When Sc-doped polar orthorhombic Hf₀.₅Zr₀.₅O₂ (Pca2₁) with Sc on 6.25% of cation sites and charge-compensating vacancies on 1.56% of O sites (-3% biaxial strain relative to the polar phase's (111) plane, lowest-energy orientation for this phase, one Hf₁₅Zr₁₅Sc₂O₆₃ SQS cell) is calculated with DFT (LDA) (remark: not checked against measurements), the smallest pseudocubic lattice constant is 4.952 angstrom, the intermediate pseudocubic lattice parameter is 4.983 angstrom and the largest pseudocubic lattice parameter is 5.117 angstrom.
When tetragonal (P42/nmc) Hf0.5Zr0.5O2 with Sc on 12.5% of the cation sites and compensating vacancies on 3.12% of the O sites (clamped to the polar phase's (111) plane at +2% biaxial strain, in its own lowest orientation, one quasi-random Hf14Zr14Sc4O62 cell) is calculated with r2SCAN+rVV10 (remark: not checked against measurements; the tetragonal cell is distorted, and is tetragonal only on average), the smallest pseudocubic lattice constant is 5.098 angstrom, the intermediate pseudocubic lattice parameter is 5.110 angstrom and the largest pseudocubic lattice parameter is 5.177 angstrom.
We ran DFT (LDA) on tetragonal (P42/nmc) Hf0.5Zr0.5O2 with Y on 6.25% of the cation sites, Gd on 6.25% of the cation sites and compensating vacancies on 3.12% of the O sites (stress-free, one quasi-random Hf14Zr14Y2Gd2O62 cell) (remark: not checked against measurements; the tetragonal cell is distorted, and is tetragonal only on average; nearer to cubic than to tetragonal) and found that its smallest pseudocubic lattice constant is 5.069 angstrom, its intermediate pseudocubic lattice parameter is 5.077 angstrom and its largest pseudocubic lattice parameter is 5.078 angstrom.
We ran DFT-PBEsol on tetragonal (P42/nmc) Hf₀.₅Zr₀.₅O₂ co-doped with Gd on 12.5% and Si on 6.25% of the cation sites, with compensating vacancies on 3.12% of the O sites (fully relaxed Hf₁₃Zr₁₃Gd₄Si₂O₆₂ supercell, one special quasi-random structure) (remark: not checked against measurements; the tetragonal cell is distorted, and is tetragonal only on average) and found that its smallest pseudocubic lattice constant is 5.075 angstrom, its intermediate pseudocubic lattice parameter is 5.124 angstrom and its largest pseudocubic lattice parameter is 5.140 angstrom.
We ran DFT-PBEsol on monoclinic P21/c Hf₀.₅Zr₀.₅O₂ with 3.12% cation-site Sr doping and 1.56% of O sites vacant for charge compensation (-2% biaxial strain relative to the polar phase's (001) plane, lowest-energy orientation for this phase, one Zr₁₆Hf₁₅SrO₆₃ SQS cell) (remark: not checked against measurements) and found that its smallest pseudocubic lattice constant is 4.939 angstrom, its intermediate pseudocubic lattice parameter is 5.148 angstrom and its largest pseudocubic lattice parameter is 5.370 angstrom.
We ran DFT (LDA) on monoclinic P21/c HfO₂ doped with 6.25% Sn on the cation sites (-2% biaxial strain relative to the polar phase's (001) plane, lowest-energy orientation for this phase, one Hf₃₀Sn₂O₆₄ SQS cell) (remark: not checked against measurements) and found that its smallest pseudocubic lattice constant is 4.878 angstrom, its intermediate pseudocubic lattice parameter is 5.082 angstrom and its largest pseudocubic lattice parameter is 5.296 angstrom.
We ran DFT (r2SCAN) on antipolar orthorhombic (Pbca) HfO₂ doped with 6.25 cat.% Si (+3% biaxial strain relative to the polar phase's (111) plane, lowest-energy orientation for this phase, one Hf₃₀Si₂O₆₄ SQS cell) (remark: not checked against measurements) and found that its smallest pseudocubic lattice constant is 5.077 angstrom, its intermediate pseudocubic lattice parameter is 5.111 angstrom and its largest pseudocubic lattice parameter is 5.271 angstrom.
We ran hybrid DFT (HSE06) on monoclinic P21/c Hf₀.₅Zr₀.₅O₂ with 6.25% cation-site Be doping and 3.12% of O sites vacant for charge compensation (fully relaxed Hf₁₅Zr₁₅Be₂O₆₂ supercell, one special quasi-random structure) (remark: not checked against measurements) and found that its smallest pseudocubic lattice constant is 5.147 angstrom, its intermediate pseudocubic lattice parameter is 5.155 angstrom and its largest pseudocubic lattice parameter is 5.325 angstrom.
When Ce-substituted tetragonal HfO₂ (P42/nmc) with a dopant cation fraction of 12.5% and dopant clustering on neighboring sites (no external stress, supercell composition Hf₂₈Ce₄O₆₄) is calculated with DFT (LDA) (remark: the tetragonal cell is distorted, and is tetragonal only on average), the smallest pseudocubic lattice constant is 5.056 angstrom, the intermediate pseudocubic lattice parameter is 5.056 angstrom and the largest pseudocubic lattice parameter is 5.160 angstrom.
When silicon-doped tetragonal-phase ZrO₂ (P42/nmc), doping level 6.25% of cation sites (+3% biaxial strain relative to the polar phase's (111) plane, lowest-energy orientation for this phase, one Zr₃₀Si₂O₆₄ SQS cell) is calculated with DFT (r2SCAN) (remark: not checked against measurements; the tetragonal cell is distorted, and is tetragonal only on average), the smallest pseudocubic lattice constant is 5.105 angstrom, the intermediate pseudocubic lattice parameter is 5.183 angstrom and the largest pseudocubic lattice parameter is 5.267 angstrom.
We ran DFT (LDA) on antipolar orthorhombic (Pbca) ZrO₂ doped with 3.12 cat.% Mg, charge-compensated by oxygen vacancies on 1.56% of the O sites (-1% biaxial strain relative to the polar phase's (001) plane, lowest-energy orientation for this phase, one Zr₃₁MgO₆₃ SQS cell) (remark: not checked against measurements) and found that its smallest pseudocubic lattice constant is 4.964 angstrom, its intermediate pseudocubic lattice parameter is 5.068 angstrom and its largest pseudocubic lattice parameter is 5.151 angstrom.
We ran DFT (r2SCAN) on antipolar orthorhombic (Pbca) Hf0.5Zr0.5O2 with Gd on 6.25% of the cation sites and compensating vacancies on 1.56% of the O sites (clamped to the polar phase's (111) plane at -3% biaxial strain, in its own lowest orientation, one quasi-random Hf15Zr15Gd2O63 cell) (remark: not checked against measurements) and found that its smallest pseudocubic lattice constant is 4.993 angstrom, its intermediate pseudocubic lattice parameter is 5.058 angstrom and its largest pseudocubic lattice parameter is 5.213 angstrom.
We ran DFT (r2SCAN) on P21/c-phase ZrO₂ with 3.12% of the cation sites taken by Sc and 1.56% of the anion sites taken by F (fully relaxed Zr₃₁ScO₆₃F supercell, one special quasi-random structure) (remark: not checked against measurements) and found that its smallest pseudocubic lattice constant is 5.157 angstrom, its intermediate pseudocubic lattice parameter is 5.216 angstrom and its largest pseudocubic lattice parameter is 5.336 angstrom.
When t-phase (P42/nmc) ZrO₂ containing 12.5 at.% Y on a cation basis and compensating V_O on 3.12% of the O sites, with Y successively filling adjacent cation planes parallel to (001) of the polar phase (no external stress, supercell composition Zr₂₈Y₄O₆₂) is calculated with hybrid DFT (HSE06) (remark: not checked against measurements; the tetragonal cell is distorted, and is tetragonal only on average), the smallest pseudocubic lattice constant is 5.123 angstrom, the intermediate pseudocubic lattice parameter is 5.135 angstrom and the largest pseudocubic lattice parameter is 5.160 angstrom.
We ran DFT (r2SCAN) on (Gd, Ta)-codoped t-ZrO₂ (P42/nmc) with dopants on 3.12% and 3.12% of cation sites, respectively (fully relaxed Zr₃₀GdTaO₆₄ supercell, one special quasi-random structure) (remark: not checked against measurements) and found that its smallest pseudocubic lattice constant is 5.098 angstrom, its intermediate pseudocubic lattice parameter is 5.102 angstrom and its largest pseudocubic lattice parameter is 5.237 angstrom.
When HfO₂ with the antipolar Pbca structure (pinned to the (011) surface mesh of the polar phase at 0% biaxial strain, own lowest-energy film orientation) is calculated with DFT (LDA) (remark: not checked against measurements), the smallest pseudocubic lattice constant is 4.951 angstrom, the intermediate pseudocubic lattice parameter is 5.004 angstrom and the largest pseudocubic lattice parameter is 5.182 angstrom.